{"formula": "PtNi₃Al₄", "sg": "P4/mmm", "case": "biaxially strained by +2.4% in the (001) plane, cell otherwise fixed", "xc": "revPBE", "remark": "doubtful: it includes the strain energy of another functional's geometry", "elastic strain energy [meV/atom]": 3.997}
{"formula": "InTe", "sg": "C2/m", "case": "-1.5% biaxial strain in the (001) plane", "xc": "PBE+D3(BJ)", "elastic strain energy [meV/atom]": 2.508, "mean in-plane stress σ∥ (positive = tensile) [GPa]": -0.868}
{"formula": "ordered Hf₀.₄Ti₀.₆N", "sg": "C2/m", "case": "under biaxial strain of -1.6% in the (001) plane", "xc": "DFT-PBEsol", "remark": "doubtful", "elastic strain energy [meV/atom]": 9.954}
{"formula": "YInF₆", "sg": "P4/mmm", "case": "biaxially strained by +1.5% in the (110) plane, cell otherwise fixed", "xc": "PET-MAD-S 1.6 (machine-learned potential)", "elastic strain energy [meV/atom]": 5.083, "mean in-plane stress σ∥ (positive = tensile) [GPa]": 2.735}
{"formula": "ordered Hf₀.₂₅Zr₀.₇₅N", "sg": "R-3m", "case": "uniaxial [0001] strain of -2.25%, laterally clamped", "xc": "DFT-PBEsol", "remark": "doubtful", "elastic strain energy [meV/atom]": 8.861}
{"formula": "beta-Si₃N₄", "case": "under biaxial strain of -1% in the (0001) plane", "xc": "CHGNet 0.3.0 (machine-learned potential)", "elastic strain energy [meV/atom]": 2.464, "mean in-plane stress σ∥ (positive = tensile) [GPa]": -3.731}
{"formula": "Ta10Ge3Si3", "sg": "Fmm2", "case": "+2% uniaxial strain along [100]", "xc": "PET-OMat-S (machine-learned potential)", "elastic strain energy [meV/atom]": 6.196, "tension-positive uniaxial stress [GPa]": 5.944}
{"formula": "Co₃NiSi₈", "sg": "Cmmm", "case": "uniaxial strain ε = +1% along [100]", "xc": "PET-OMat-S (machine-learned potential)", "elastic strain energy [meV/atom]": 0.667, "tension-positive uniaxial stress [GPa]": 1.664}
{"formula": "ordered Ga₀.₄Al₀.₆Sb", "sg": "Cm", "case": "under biaxial strain of -4.5% in the (001) plane", "xc": "PET-OMat-S (machine-learned potential)", "elastic strain energy [meV/atom]": 35.63, "mean in-plane stress σ∥ (positive = tensile) [GPa]": -4.278}
{"formula": "pyrite-type MgTe₂", "case": "under biaxial strain of +0.75% in the (111) plane", "xc": "DFT (LDA)", "elastic strain energy [meV/atom]": 0.830, "mean in-plane stress σ∥ (positive = tensile) [GPa]": 0.621}
{"formula": "ordered Sn₀.₅Si₀.₅O₂", "sg": "Cmmm", "case": "under biaxial strain of -3% in the (001) plane", "xc": "DFT-PBEsol", "elastic strain energy [meV/atom]": 25.98, "mean in-plane stress σ∥ (positive = tensile) [GPa]": -14.19}
{"formula": "tetragonal Ta₅Si₃", "case": "under biaxial strain of -2% in the (110) plane", "xc": "PET-OMAD-S (machine-learned potential)", "elastic strain energy [meV/atom]": 16.66, "mean in-plane stress σ∥ (positive = tensile) [GPa]": -8.830}
{"formula": "ordered AlAs₀.₅Sb₀.₅", "sg": "R3m", "case": "under biaxial strain of +1% in the (11-20) plane", "xc": "TPSS", "elastic strain energy [meV/atom]": 2.002, "mean in-plane stress σ∥ (positive = tensile) [GPa]": 1.228}
{"formula": "ordered Hf₀.₂₅Ti₀.₇₅O₂", "sg": "C2/m", "case": "under biaxial strain of +1.5% in the (100) plane", "xc": "DFT-PBEsol", "elastic strain energy [meV/atom]": 4.760, "mean in-plane stress σ∥ (positive = tensile) [GPa]": 4.886}
{"formula": "Co₂Au₂In₃Al₃", "sg": "Pm", "case": "under biaxial strain of +1.2% in the (001) plane", "xc": "DFT-PBE", "elastic strain energy [meV/atom]": 2.244, "mean in-plane stress σ∥ (positive = tensile) [GPa]": 1.796}
{"formula": "rhombohedral Sb", "sg": "R-3m", "case": "uniaxial [0001] strain of +2.4%, laterally clamped", "xc": "SCAN", "elastic strain energy [meV/atom]": 2.954, "tension-positive uniaxial stress [GPa]": 1.325}
{"formula": "C49 TiSi2", "sg": "Cmcm", "case": "+0.75% biaxial strain in the (001) plane", "xc": "PET-OMat-S (machine-learned potential)", "elastic strain energy [meV/atom]": 1.128, "mean in-plane stress σ∥ (positive = tensile) [GPa]": 1.657}
{"formula": "W₂CoPtP₂", "sg": "Pmn2₁", "case": "under biaxial strain of -1% in the (001) plane", "xc": "PET-MAD-S 1.6 (machine-learned potential)", "elastic strain energy [meV/atom]": 2.969, "mean in-plane stress σ∥ (positive = tensile) [GPa]": -3.584}
{"formula": "ordered W₀.₇₅Mo₀.₂₅", "sg": "P2/m", "case": "uniaxial strain ε = +0.75% along [100]", "xc": "SevenNet-l3i5 (machine-learned potential)", "elastic strain energy [meV/atom]": 0.624, "tension-positive uniaxial stress [GPa]": 1.640}
{"formula": "Cd3ZnS2Se2", "sg": "Pm", "case": "+1.2% biaxial strain in the (001) plane", "xc": "SevenNet-0 (machine-learned potential)", "elastic strain energy [meV/atom]": 1.878, "mean in-plane stress σ∥ (positive = tensile) [GPa]": 0.948}
{"formula": "Ga₂AlN₃", "sg": "P3m1", "case": "under biaxial strain of +2.4% in the (10-10) plane", "xc": "DFT-PBE", "elastic strain energy [meV/atom]": 14.60, "mean in-plane stress σ∥ (positive = tensile) [GPa]": 8.430}
{"formula": "wurtzite InN", "case": "biaxially strained by +2.4% in the (0001) plane, cell otherwise fixed", "xc": "DFT-PBEsol", "elastic strain energy [meV/atom]": 16.28, "mean in-plane stress σ∥ (positive = tensile) [GPa]": 6.973}
{"formula": "In3P2As", "sg": "Cm", "case": "-2% biaxial strain in the (001) plane", "xc": "DFT-PBEsol", "elastic strain energy [meV/atom]": 8.284, "mean in-plane stress σ∥ (positive = tensile) [GPa]": -2.534}
{"formula": "monoclinic CoGe", "case": "+4.5% shear, axes [010] and [100]", "xc": "MACE-MPA-0 (machine-learned potential)", "elastic strain energy [meV/atom]": 7.680, "shear stress τ [GPa]": 4.109}
{"formula": "In₇GaTeSe₇", "sg": "P3m1", "case": "+3.6% shear, axes [11-20] and [0001]", "xc": "PBE+D3(BJ)", "elastic strain energy [meV/atom]": 1.175, "shear stress τ [GPa]": 0.345}
{"formula": "gamma-CuBr", "sg": "F-43m", "case": "+0.8% uniaxial strain along [110]", "xc": "DFT-PBEsol", "elastic strain energy [meV/atom]": 0.137, "tension-positive uniaxial stress [GPa]": 0.288}
{"formula": "HfZrTaS₆", "case": "two-dimensional structure, biaxially strained in plane by +1.5%", "xc": "MACE-MPA-0 (machine-learned potential)", "elastic strain energy [meV/atom]": 5.088, "average in-plane stress σ2D (+ tensile, − compressive) [N/m]": 1.394}
{"formula": "Zr₂PtNiSi₄", "sg": "Pm", "case": "under biaxial strain of -2% in the (001) plane", "xc": "PET-OMat-S (machine-learned potential)", "elastic strain energy [meV/atom]": 8.455, "mean in-plane stress σ∥ (positive = tensile) [GPa]": -4.372}
{"formula": "hexagonal-diamond Ge", "case": "under biaxial strain of -0.75% in the (0001) plane", "xc": "Tersoff (force field)", "elastic strain energy [meV/atom]": 1.477, "mean in-plane stress σ∥ (positive = tensile) [GPa]": -1.415}
{"formula": "FeCoPtNi", "sg": "Pmmm", "case": "under biaxial strain of +2.4% in the (010) plane", "xc": "PET-OMat-S (machine-learned potential)", "elastic strain energy [meV/atom]": 8.956, "mean in-plane stress σ∥ (positive = tensile) [GPa]": 4.655}
{"formula": "ordered CdSe₀.₅Te₀.₅", "sg": "R3m", "case": "under biaxial strain of -2% in the (0001) plane", "xc": "Stillinger-Weber (force field)", "elastic strain energy [meV/atom]": 7.252, "mean in-plane stress σ∥ (positive = tensile) [GPa]": -1.900}
{"formula": "Li₂TaNbO₆", "sg": "C2", "case": "uniaxial strain ε = +1% along [001]", "xc": "DFT-PBEsol", "elastic strain energy [meV/atom]": 0.156, "tension-positive uniaxial stress [GPa]": 0.972}